Computed values

According to hybrid DFT (HSE06), a single F-for-O substitution in amorphous-phase InGaZnO4 (mean of 4 sites, coordination of the replaced O: 3 In + 1 Zn) (remark: a learned potential made the glass; not checked against measurements) has an energy of the oxygen vacancy filling reaction with half a molecule of F2 (defect charge 0 unfilled and +1 filled, Fermi level at the conduction band minimum, negative if favoured) of -3.94 eV and an energy of the oxygen vacancy filling reaction with half a molecule of F2 (defect charge +2 unfilled and +1 filled, Fermi level at the conduction band minimum, negative if favoured) of -4.88 eV.